Relaxed structures from a DFT study of the gas-phase protolysis WF4I2 + HI → WF3I3 + HF

They can include metastable forms and fragments. Learned potentials proposed many of the starting structures.

A free molecule (4 F, 2 I and 1 W atoms, singlet), relaxed in ωB97X-D3(BJ):
7
pbc="F F F"
W 0 0.001 0
F 0.223 -1.735 -0.568
F -0.222 1.736 0.57
F 0.866 -0.401 1.573
F -0.866 0.403 -1.572
I -2.294 -0.656 1.095
I 2.293 0.652 -1.098
